Calculated properties

Task: estimate the r2SCAN+rVV10//rev-vdW-DF2 result for Si2H6* → SiH3SiH2* + H* on Rh(111) with 2.5 Me-amd per nm² (1.57 nm² cell, Me-amd: N,N'-dimethylacetamidinate) (remark: the same calculation in rev-vdW-DF2 missed its lab check on clean surfaces' barriers; the saddle has no imaginary mode on a rigid slab; the saddle is mainly another motion than the bond's breaking; the slab's lower magnetic state isn't used; further bonds break past the saddle).
Answer: apparent activation energy relative to the gas-phase reactant -0.14 eV